Computed values

Within r2SCAN+rVV10, the (310) surface of RaTaO3 in Pm-3m is found to have a surface energy σ of 1.42 J/m2.